Calculated properties

| compound | space group | system | theory | E_sol(Sb_C) [eV] | enthalpy of solution of Sb substituting for C at the solubility limit [eV] | relaxation volume of Sb on the C site [Å3] |
|---|---|---|---|---|---|---|
| TiTaC2 | R-3m | isolated Sb solute atom | r2SCAN | 6.58 | 6.58 | 19.6 |